Computed values

Formula, Symmetry, Method, Incompressibility [GPa]
Ca3ZnMnO6, R-3c, r2SCAN, 137
YCrWO6, Pna21, r2SCAN, 181
CoAuO2, P63/mmc, r²SCAN+U, 213
BiAlO3, P21/c, r²SCAN+rVV10, 68
YCu6Ga6, Immm, r2SCAN, 121
Eu3GaO, Pm-3m, r2SCAN, 52
Sr3Al2N4, Pnna, r2SCAN, 94
SrPb2NdGaTi3O12, P1, r2SCAN, 86
K3MoO5, P4/nmm, r²SCAN+U, 31
CsIrO3, P63/mmc, r2SCAN, 39
ordered Mg0.2Hg0.8S, I-4m2, r²SCAN+rVV10, 61
Mg3V2O8, Cmce, r²SCAN+rVV10, 123
Y2SiPoO4, Pbcm, r2SCAN, 116
AuZn4, I4/m, r²SCAN+rVV10, 118
CsY3Ru8Ge4Si2As2, P4/mmm, r2SCAN, 89
K3Hf6N8, P-31m, r2SCAN, 129